Simulation summary

formula & symmetry & system & theory & remark & result & expt. \\
\hline
Tl3PoF & Pm-3m & - & DFT-HSE06 & - & E$_f$ -0.83 eV atom⁻¹ & - \\
orthorhombic CF$_4$ & No. 36 & under 2 GPa pressure & mTASK & - & calculated lowest direct band-gap energy E$_{dir}$ 14.25 eV & - \\
RuCu3Al & I4mm & - & SevenNet-l3i5 (machine-learned potential) & - & V/N 12.9 A^3/atom & - \\
orthorhombic Sb$_2$Te$_3$ & No. 42 & - & DFT (LDA) & doubtful: it includes the strain energy of another functional's geometry & E$_f$ -0.08 eV atom⁻¹ & Sb2Te3 (rhombohedral, R-3m): formation enthalpy -56.5 kJ/mol, or -0.117 eV/atom (298 K) \\
tetragonal intermetallic MnFeSn$_2$ & No. 123 & - & PET-OMat-S (machine-learned potential) & not the ground state; without LO-TO splitting & highest Γ-point phonon frequency 237 cm-1 & - \\
tetragonal TiTaCoSi$_2$ (titanium tantalum cobalt silicide) & No. 119 & - & MS0 & doubtful: it includes the strain energy of another functional's geometry & E$_f$ -0.16 eV atom⁻¹ & - \\
NaSbTe2 & Fdd2 & - & Hartree-Fock & doubtful: it includes the strain energy of another functional's geometry & relative energy vs. C2/c ordering 31.54 meV atom⁻¹ & - \\
YUO4 & P4/mmm & +1.6% biaxial strain in the (001) plane & DFT-PBEsol & doubtful & average DOS within approximately ±0.2 eV of the Fermi level 0.834 states/eV per atom; spin polarization ratio near the Fermi energy 97.88 % & - \\